## Cs2 F6 K1 Sb1 (R3m, No. 160)
r2SCAN+U results
calculated direct gap Eg^dir: 4.82 eV

## LuCu3Se2I2 (R3m)
hybrid DFT (HSE06) results
calculated direct gap Eg^dir: 1.83 eV
mass density: 6.37 g/cc
energy relative to competing phases: 18 meV/atom

## AuCu3-type YPt3
anisotropic Eliashberg theory in PBEsol results
superconducting critical temperature Tc (anisotropic Migdal–Eliashberg): 0.0 K

## InZrCl4F (C2/m), gap: G0W0, wavelength: 230, thickness: 500
r2SCAN with independent particles and G0W0's gap, where absorption reaches 1 per μm results
remark: by direct transitions alone, 0.46 eV above the indirect gap
optical absorption edge taken at α = 1 μm⁻¹: 5.10 eV

## As3 Be4 Cu1 (Ibca, No. 73)
DFT (r2SCAN) results
volume per atom: 14.6 Å³/atom

## Ba7 Hf1 O21 Sn6 (P4/mmm, No. 123)
a calculation of effective masses (r2SCAN on HSE06's structure, without spin-orbit coupling) results
average effective mass of holes: 1.96 mₑ
electron DOS mass: 0.28 mₑ
minimum directional electron effective mass: 0.23 mₑ
electron effective mass in the heaviest direction: 0.66 mₑ
interband spacing to the next-higher band at the electron band edge: 0.68 eV
density of states effective mass of holes mdh: 1.70 mₑ

## Co1 Te2 (R-3m, No. 166)
DFT (r2SCAN) results
intrinsic resistivity at 300 K: 43.2 micro-ohm cm

## Cs1 Hg1 Si1 Te3 (C2/m, No. 12)
r2SCAN+rVV10 results
net magnetic moment μ: 0.00 μB per atom